r²SCAN predicts that a single interstitial Au atom in a-Ta4N (relaxed from the largest voids, mean over sites) (remark: a learned potential made the glass) has a Bader charge of Au at the transition state of the easiest hop of -1.47 e, a V_Bader(Au) at the lowest-barrier saddle point of 23.2 Å³, an atomic magnetic moment of Au at the saddle of the minimum-barrier hop of 0 μ_B and a first-neighbor distance of Au at the saddle of the hop with the lowest activation energy of 2.60 Å.